[r2SCAN+rVV10] Pb9C36ClF17 (P1): incompressibility = 78 GPa
[r2SCAN] La2IrPtAs2 (lanthanum iridium platinum arsenide) (P-3m1): incompressibility = 113 GPa
[r2SCAN] ZnTa2S4 (zinc tantalum sulfide) (Pnnm): incompressibility = 103 GPa
[PBE] LaWN3 (R-3c), no spin: incompressibility = 229 GPa
[r2SCAN] SrTiSiO5 (C2/c): incompressibility = 140 GPa
[r2SCAN] TiV2H6 (titanium vanadium hydride) (Immm): incompressibility = 124 GPa
[r2SCAN] intermetallic CoNi2Be5 (P4/mmm): incompressibility = 180 GPa
[r2SCAN+rVV10] Cs2NiHgH6 (Fm-3m): incompressibility = 19 GPa